Calculated properties

When a free-standing (100) slab, 0.93 nm thick, of cubic Mo3Al (space group Pm-3n, no. 223) (7 atomic layers, both faces Al/Mo-terminated) is calculated with RPBE on rescaled r²SCAN geometries, the DOS at EF is 0.810 states/(eV atom).
We ran r²SCAN on PBEsol geometries on random substitution of nitrogen by carbon in tetragonal W2N (space group I4_1/amd, no. 141) (3.1 per 100 lattice sites, or 9% of the N sites) and found that its DOS at EF is 0.52 states/(eV atom).
When a free-standing (0001) slab, 2.99 nm thick, of hexagonal Ru (space group P6_3/mmc, no. 194) (14 atomic layers, with 7.9 N atoms/nm² adsorbed in an ordered layer on the top face) is calculated with PBEsol on rescaled r²SCAN geometries, the DOS at EF per conductor atom is 0.896 states/(eV atom).
We ran r²SCAN on PBEsol geometries on random substitution of titanium by silicon in cubic TiN (space group Fm-3m, no. 225) (12.0 per 100 lattice sites, or 24% of the Ti sites) and found that its DOS at EF is 0.35 states/(eV atom).
We ran RPBE on rescaled r²SCAN geometries on a free-standing (100) slab, 0.67 nm thick, of cubic Mo3Si (space group Pm-3n, no. 223) (5 atomic layers, both faces Mo/Si-terminated) and found that its DOS at EF is 0.878 states/(eV atom).
We ran RPBE on rescaled r²SCAN geometries on a free-standing 2.95 nm thick (110) film of RuAl (space group Pm-3m) (14 atomic layers) (remark: functionals differ widely on its moments) and found that its DOS at EF is 0.875 states/(eV atom).
We ran r²SCAN on a free-standing (100) slab, 1.24 nm thick, of cubic CoSi2 (space group Fm-3m, no. 225) (9 atomic layers, both faces Si-terminated, with 7.1 F atoms/nm² adsorbed in an ordered layer on the top face) and found that its DOS at EF per conductor atom is 0.399 states/(eV atom).
We ran GGA-PBEsol on amorphous ZrSi (melt-quenched) (remark: a learned potential made the glass) and found that its DOS at EF is 0.54 states/(eV atom) and its energy above the Cmcm crystal is 0.337 eV/atom.
When randomly located nitrogen interstitial defects (N_i) in cubic W (space group Im-3m, no. 229) (12.0 per 100 lattice sites) is calculated with GGA-PBEsol, the DOS at EF is 0.55 states/(eV atom).
When random substitution of silicon by hafnium in orthorhombic HfSi (space group Pnma, no. 62) (6.2 per 100 lattice sites, or 12% of the Si sites) is calculated with LDA on PBEsol geometries, the DOS at EF is 0.49 states/(eV atom).
When randomly located nitrogen interstitial defects (N_i) in cubic Al (space group Fm-3m, no. 225) (2.9 per 100 lattice sites) is calculated with LDA on PBEsol geometries, the DOS at EF is 0.39 states/(eV atom).
We ran PBEsol on rescaled r²SCAN geometries on a free-standing [110] NW (diameter 0.49 nm) of tetragonal CuAl2 (space group I4/mcm, no. 140) (11 atoms per repeat, as Al7Cu4) (remark: partly reconstructed from the ideal cut) and found that its DOS at EF is 0.411 states/(eV atom).
When randomly located nitrogen interstitial defects (N_i) in cubic IrAl (space group Pm-3m, no. 221) (2.8 per 100 lattice sites, begun on the site that a learned potential chose) is calculated with r²SCAN on PBEsol geometries (remark: the interstitials may not be on their most stable site; many interstitials left their starting site), the DOS at EF is 0.16 states/(eV atom).
When a free-standing (100) slab, 0.71 nm thick, of cubic CoAl (space group Pm-3m, no. 221) (5 atomic layers, both faces Al-terminated) is calculated with GGA-PBEsol, the DOS at EF is 0.564 states/(eV atom).
When random substitution of aluminum by zirconium in tetragonal Al3Zr (space group I4/mmm, no. 139) (D023 structure, 5.8 per 100 lattice sites, or 8% of the Al sites) is calculated with r²SCAN on PBEsol geometries, the DOS at EF is 0.35 states/(eV atom).
We ran LDA on PBEsol geometries on randomly placed Si vacancies in PtSi (space group Pnma) (3.0 per 100 lattice sites, or 6% of the Si sites) (remark: the perfect host distorts too) and found that its DOS at EF is 0.24 states/(eV atom).
When a free-standing (0001) slab, 0.72 nm thick, of hexagonal TaN (space group P-6m2, no. 187) (5 atomic layers, both faces Ta-terminated, with 6.7 N atoms/nm² adsorbed in an ordered layer on the top face) is calculated with r²SCAN, the DOS at EF per conductor atom is 0.482 states/(eV atom).
We ran RPBE on rescaled r²SCAN geometries on a free-standing [001] NW (diameter 0.45 nm) of tetragonal TiAl (space group P4/mmm, no. 123) (indices of the four-atom cell, 4 atoms per repeat, as Al2Ti2) and found that its DOS at EF is 0.519 states/(eV atom).
When random substitution of carbon by hydrogen in cubic TiC (space group Fm-3m, no. 225) (2.9 per 100 lattice sites, or 6% of the C sites) is calculated with GGA-PBEsol, the DOS at EF is 0.19 states/(eV atom).
When a free-standing (100) slab, 0.66 nm thick, of cubic Ta (space group Im-3m, no. 229) (4 atomic layers) is calculated with PBEsol + non-self-consistent spin-orbit coupling on rescaled r²SCAN geometries, the DOS at EF is 1.42 states/(eV atom).
We ran PBEsol on rescaled r²SCAN geometries on a free-standing [10-10] NW (diameter 0.44 nm) of hexagonal MoP (space group P-6m2, no. 187) (6 atoms per repeat, as Mo3P3) (remark: partly reconstructed from the ideal cut) and found that its DOS at EF is 0.504 states/(eV atom).
When random substitution of silicon by boron in orthorhombic NiSi (space group Pnma, no. 62) (12.0 per 100 lattice sites, or 24% of the Si sites) is calculated with LDA on PBEsol geometries (remark: a cell changed shape, which a film might not allow), the DOS at EF is 0.26 states/(eV atom).
When the amorphous phase of RhSi (melt-quenched) is calculated with r²SCAN on PBEsol geometries (remark: not fully relaxed; a learned potential made the glass), the DOS at EF is 0.30 states/(eV atom) and the energy above the Pnma crystal is 0.231 eV/atom.
When random substitution of silicon by hafnium in orthorhombic HfSi2 (space group Cmcm, no. 63) (5.9 per 100 lattice sites, or 9% of the Si sites) is calculated with GGA-PBEsol (remark: many defects may have changed form on relaxing; a cell changed shape, which a film might not allow), the DOS at EF is 0.32 states/(eV atom).
We ran r²SCAN on PBEsol geometries on random substitution of osmium by aluminum in tetragonal Os2Al3 (space group I4/mmm, no. 139) (6.0 per 100 lattice sites, or 15% of the Os sites) and found that its DOS at EF is 0.27 states/(eV atom).
We ran GGA-PBEsol on antisite mixing between the sublattices of cubic RhAl (space group Pm-3m, no. 221) (long-range order parameter 0.51, where 1 is ordered and 0 random) (remark: the lattice partly rebuilt itself on relaxing; a cell changed shape, which a film might not allow; not fully relaxed) and found that its DOS at EF is 0.49 states/(eV atom) and its energy per atom relative to the perfect crystal is 0.398 eV/atom.
When randomly placed Si vacancies in NbSi2 (space group P6222) (3.2 per 100 lattice sites, or 5% of the Si sites) is calculated with LDA on PBEsol geometries, the DOS at EF is 0.36 states/(eV atom).
We ran PBEsol on rescaled r²SCAN geometries on a free-standing 0.64 nm thick (001) film of TiSi2 (space group Fddd) (with a the shortest axis and c the longest, 3 atomic layers, with 5.1 Cl atoms/nm² adsorbed in an ordered layer on the top face) and found that its DOS at EF per conductor atom is 0.774 states/(eV atom).
We ran r²SCAN on a free-standing 0.95 nm thick (100) film of Mo (space group Im-3m) (6 atomic layers) and found that its DOS at EF is 0.771 states/(eV atom).
When random substitution of iridium by aluminum in cubic Ir (space group Fm-3m, no. 225) (2.9 per 100 lattice sites) is calculated with r²SCAN on PBEsol geometries, the DOS at EF is 0.84 states/(eV atom).
When a free-standing (111) slab, 0.66 nm thick, of cubic Rh (space group Fm-3m, no. 225) (3 atomic layers, with 8 H atoms/nm² adsorbed in an ordered layer on the top face) is calculated with PBEsol on rescaled r²SCAN geometries (remark: functionals differ widely on its moments), the DOS at EF per conductor atom is 1.64 states/(eV atom).
When a free-standing (0001) slab, 1.08 nm thick, of hexagonal Os (space group P6_3/mmc, no. 194) (5 atomic layers) is calculated with RPBE on rescaled r²SCAN geometries, the DOS at EF is 1.18 states/(eV atom).